First-principles data

With r2SCAN+rVV10, we obtain for NiHfSnS3 (Cmcm) a Vzz(Ni) of 0.76 ×10²¹ V/m², an EFG asymmetry parameter η at the Ni site of 0.77, an unsigned quadrupole coupling constant (QCC) of Ni of 2.98 MHz, a highest nuclear quadrupole resonance frequency of nickel of 1.63 MHz, a Vzz(Hf) of -10.5 ×10²¹ V/m² and an EFG asymmetry parameter η at the Hf site of 0.38. With hybrid DFT (HSE06), we obtain for monoclinic CoCu2F6 (Cc) a calculated min. direct gap of 3.18 eV. With DFT (r2SCAN), we obtain for tetragonal Al3V4 (I4/mmm) a perceptual lightness L* of 76, a redness (a*) of 2, a b* (CIELAB color) of -2 and a CIELAB chroma C* of 3. With DFT (r2SCAN), we obtain for cubic ZnAuPdMg (F-43m) a calculated band-gap energy (incl. SOC) of 0.00 eV. Calculations on monoclinic CaBaSiO4 (P2_1/m) with DFT (r2SCAN) yield a formation energy relative to the convex hull of 50 meV atom⁻¹, an E_coh per atom of 6.13 eV atom⁻¹ and a density ρ of 4.23 g/cm³. Calculations on orthorhombic RhRaF5 (Immm) with DFT (r2SCAN) yield a Vzz(Ra) of -11.5 ×10²¹ V/m², an EFG asymmetry parameter η at the Ra site of 0.88, a Vzz(Rh) of 16.3 ×10²¹ V/m² and an EFG asymmetry parameter η at the Rh site of 0.81. Calculations on tetragonal Ir4CoLa2P3 (P-4m2) with DFT (r2SCAN) yield an Ir–P nearest-neighbor distance of 2.36 Å, a Co–Ir nearest-neighbor distance of 2.42 Å and a La–P nearest-neighbor distance of 3.15 Å. With DFT (r2SCAN), we obtain for La6Mg23Se (Fm-3m) a Vzz(La) of 3.23 ×10²¹ V/m², an EFG asymmetry parameter η at the La site of 0.00, an unsigned quadrupole coupling constant (QCC) of La of 16.1 MHz, a highest nuclear quadrupole resonance frequency of lanthanum of 3.45 MHz and a Vzz(Se) of 0.00 ×10²¹ V/m².